DFT results

Ta2Rh9Cu intermetallic (space group P4/mmm, No. 123) by r2SCAN → calculated bandgap energy 0.00 eV
RbKGeSe2S (space group C2/m, No. 12) by HSE06 → calculated bandgap energy 2.76 eV